{"formula": "InGaZnO4 (amorphous, low density, 5.24 g/cm³)", "case": "O atom (bonded to 1 In and 2 Ga; 3.43 Å from the defect) at interstitial H (charge -1; as H on metal; nearest metals In at 1.7 Å, Ga at 2.7 Å, Zn at 3.0 Å, Zn at 3.3 Å and Ga at 3.5 Å)", "xc": "HSE06 on r2SCAN geometries", "remark": "such values missed their lab check; a learned potential made the glass; usually not the lowest form at this charge", "¹⁷O NMR quadrupolar coupling parameter C_Q [MHz]": 6.07}